According to optB88-vdW//rev-vdW-DF2, the surface dissociation step AlClI₃* + * → AlI₃* + Cl* on Al/Ir-terminated IrAl(110) (remark: this method puts whole depositions too far uphill; a bond is so stretched that an adsorbate may be little more than its pieces) has a reaction energy with each species adsorbed separately of 0.20 eV. At the rev-vdW-DF2//r2SCAN+rVV10 level, the reaction O-H* + hexyne → O-(hexyne·H)* (hexyne = 3-hexyne) on hydroxylated monoclinic ZrO2(-111), with 4.5 bridging OH per nm² (1.33 nm² cell) (remark: not checked against measurements) shows a reaction energy to the adsorbed products relative to the separated reactants (annealed surface) of -1.10 eV. At the RPBE//rev-vdW-DF2 level, SiH* → H* + Si* on F-precovered Ru(0001) (11.8 F/nm²) (periodic surface cell of 1.02 square nanometres) (remark: not checked against measurements; an adsorbed state may be short-lived) shows a reaction energy with each species adsorbed separately of 0.46 eV. According to RPBE//rev-vdW-DF2, splitting of chemisorbed CCHC into adsorbed CCC and a hydrogen adatom on Al-terminated Al₃Ta(110) (remark: not checked against measurements) has a reaction energy with each species adsorbed separately of 0.11 eV. At the rev-vdW-DF2//r2SCAN+rVV10 level, the reaction SiMe3(NMe2) → C5H14NSi* + H* (by C-H scission; SiMe3(NMe2) = (dimethylamino)trimethylsilane) on clean (110) surface of tungsten (1.13 nm² periodic slab model) (remark: not checked against measurements) shows a reaction energy to the adsorbed products relative to the separated reactants (annealed surface) of -2.16 eV. According to rev-vdW-DF2, the surface dissociation step SiH₂Cl₂* + * → SiHCl₂* + H* on Ni/Si-terminated NiSi(111) (remark: not checked against measurements) has a reaction energy with each species adsorbed separately of -1.27 eV. According to ωB97M-V//r2SCAN+rVV10, the reaction O-H* + Hf(MeCp)2Me(OMe) → O-Hf(MeCp)2Me* + MeOH (Hf(MeCp)2Me(OMe) = methoxo(methyl)bis(methylcyclopentadienyl)hafnium) at a full inhibitor layer of acetic acid (bound by AcOH + OH* → C2H3O2* + H2O; 3.4 per nm²) on a-SiO₂ with a surface OH coverage of 4.1 per nm² (1.45 nm² periodic slab model) (remark: not checked against measurements; a spectator ligand has slipped on or left its metal; one patch of a glass that a learned potential made; the slab has a lower form) has an energy of the adsorbed products relative to the separated reactants of 1.06 eV and a ΔEr for non-interacting reactants going to non-interacting products of 1.28 eV. According to r2SCAN+rVV10, the reaction Si-O + H2 → Si-H + H-O of one molecule with one Si-O bond in amorphous carbon-doped silicon oxide (SiCOH) with a methyl/Si molar ratio of unity (represented by Si₂₂C₂₂O₃₃H₆₆) (scission of a representative 1.64 Å bond, with 2 O and 2 C around the attacked silicon and 2 Si subtending 149° at the leaving oxygen) (remark: this method missed its lab check on reaction energies; the glass is a bond-switching model) has a net reaction energy E_rxn (reference: molecule in vacuum and empty glass matrix, negative values favorable) of 1.18 eV. At the optB88-vdW//rev-vdW-DF2 level, the reaction cyclo[BBB]* → BBB* on Mo(321) (remark: not checked against measurements) shows a reaction energy with each species adsorbed separately of -0.22 eV. At the RPBE//rev-vdW-DF2 level, the reaction Al(N(CH3)2)(acac)* → Al(N(CH3)2)* + acac* on Al-terminated RuAl(100) (acac: acetylacetonate) (remark: this method puts whole depositions too far uphill) shows a reaction energy with each species adsorbed separately of 1.19 eV. At the optB88-vdW//rev-vdW-DF2 level, the CHNH(a) → CNH(a) + H(a) step on the C49-TiSi₂(021) slab terminated by Si (bulk cell with a < c < b) (remark: not checked against measurements) shows a reaction energy with each species adsorbed separately of 0.29 eV. At the r2SCAN+rVV10//rev-vdW-DF2 level, the reaction CHNH* → CNH* + H* on Al-terminated Al3Ti(110) (remark: not checked against measurements) shows a reaction energy with each species adsorbed separately of 0.53 eV. According to rev-vdW-DF2, Al(CH₃)₂* → Al(CH₃)* + CH₃* on Rh(111) (remark: this method puts whole depositions too far uphill) has a reaction energy with each species adsorbed separately of -0.23 eV. At the r2SCAN+rVV10//rev-vdW-DF2 level, the elementary step C₂H₂* + O* → CHC* + OH* on Co(0001) (remark: not checked against measurements) shows a reaction energy with each species adsorbed separately of 0.44 eV. According to RPBE//rev-vdW-DF2, the reaction Al(Me-amd)* → Al* + Me-amd* on Al/Ni-terminated NiAl(110) (Me-amd: N,N'-dimethylacetamidinate) (remark: this method puts whole depositions too far uphill) has a reaction energy with each species adsorbed separately of 1.62 eV. At the HSE06-D3(BJ)//r2SCAN+rVV10 with a CCSD(T) cluster correction level, the etch step (*Ge)2SiF2 + F(g) → (*Ge)SiF3 + *Ge• (F• breaking the Si-Ge back bond, from the Si side; once the site has reacted with 1 F2; Ge in place of two of the site's Si neighbours) on Si(100)-(2×1):F with one F on each dimer atom (in-plane supercell area: 1.18 nm2) (remark: not checked against measurements; the path was followed in a higher electronic state) shows an E(product) − E(separated reactants) of -4.09 eV.